First-principles data

According to optB86b-vdW, monoclinic ordered Ba<sub>2</sub>Sn<sub>0.5</sub>Si<sub>0.5</sub>Te<sub>4</sub> (Pm) has a harmonic average of the effective mass of holes over crystal directions of 0.324 m_0. According to rMGGAC, Cs2WO4 (I-42m) (remark: doubtful) has a harmonic average of the effective mass of holes over crystal directions of 9.197 m_0. At the DFT-r2SCAN level, Mn2As3P5 (P1) (remark: doubtful: the gap is so narrow that the bands may be inverted) shows a harmonic average of the effective mass of holes over crystal directions of 1.157 m_0. At the DFT-PBEsol level, ScInS2 (R-3m) (remark: doubtful: the gap is so narrow that the bands may be inverted) shows a harmonic average of the effective mass of holes over crystal directions of 0.250 m_0. At the TASK level, tetragonal BiSbOS<sub>2</sub> (P4/nmm) shows a harmonic average of the effective mass of holes over crystal directions of 0.063 m_0. At the DFT-r2SCAN level, orthorhombic CdHg<sub>2</sub>Zn<sub>3</sub>S<sub>6</sub> (Pmm2) shows a harmonic average of the effective mass of holes over crystal directions of 0.334 m_0. At the MGGAC level, Ca3Al2GaSi2NbO14 (C2) (remark: doubtful) shows a harmonic average of the effective mass of holes over crystal directions of 3.379 m_0. According to TM, Ti2Pd2GeSi (R3m) has a harmonic average of the effective mass of holes over crystal directions of 0.900 m_0. At the DFT-r2SCAN level, orthorhombic ordered MgInI<sub>1.5</sub>Br<sub>0.5</sub>Cl (Fmmm) shows a harmonic average of the effective mass of holes over crystal directions of 0.499 m_0 and a max. Γ phonon freq. (computed cell) of 346.5 cm-1. According to AM05, rhombohedral Na<sub>4</sub>BaAs<sub>2</sub> (R-3m) has a harmonic average of the effective mass of holes over crystal directions of 0.608 m_0. According to PBEsol+D3, trigonal RbLiTeBr<sub>6</sub> (P312) (remark: doubtful: it relaxed to a cell whose proportions differ from the given one's by over 8%) has a harmonic average of the effective mass of holes over crystal directions of 1.815 m_0, a G<sub>Hill</sub> of 4.03 GPa, an E<sub>Hill</sub> of 11.17 GPa, a second-order elastic constant C<sub>11</sub> of 28.85 GPa and a second-order elastic constant C<sub>12</sub> of 19.67 GPa. At the DFT-PBEsol level, kesterite Cu<sub>2</sub>CdGeS<sub>4</sub> shows a harmonic average of the effective mass of holes over crystal directions of 0.201 m_0, a G<sub>Hill</sub> of 29.53 GPa, an E<sub>Hill</sub> of 78.81 GPa, a second-order elastic constant C<sub>11</sub> of 103.0 GPa, a second-order elastic constant C<sub>12</sub> of 65.36 GPa and a second-order elastic constant C<sub>13</sub> of 67.97 GPa. At the HSE12 level, tetragonal ordered LiIn<sub>0.5</sub>Al<sub>0.5</sub>Te<sub>2</sub> (I-4) shows a harmonic average of the effective mass of holes over crystal directions of 0.474 m_0, a G<sub>Hill</sub> of 13.63 GPa, an E<sub>Hill</sub> of 35.29 GPa, a second-order elastic constant C<sub>11</sub> of 39.93 GPa, a second-order elastic constant C<sub>12</sub> of 19.38 GPa and a second-order elastic constant C<sub>13</sub> of 24.47 GPa. At the DFT-r2SCAN level, orthorhombic ordered KAuSe<sub>1.5</sub>S<sub>0.5</sub> (Amm2) shows a harmonic average of the effective mass of holes over crystal directions of 1.697 m_0. At the DFT-HSE06 level, Pb2Sn2TeS2Se (Cm) (remark: doubtful) shows a harmonic average of the effective mass of holes over crystal directions of 0.114 m_0. At the TASK level, tetragonal NaMgAsO<sub>4</sub> (I-4) (remark: doubtful) shows a harmonic average of the effective mass of holes over crystal directions of 7.217 m_0.